{"formula": "Ba3BeN2Se", "sg": "P4/mmm", "xc": "LAK", "reciprocal of the direction-averaged inverse hole effective mass [m_0]": 0.870}
{"formula": "PbGeSTe", "sg": "Cm", "xc": "SevenNet-0 (machine-learned potential)", "remark": "doubtful: it relaxed to a cell whose proportions differ from the given one's by over 8%", "E_form [eV atom⁻¹]": -0.3}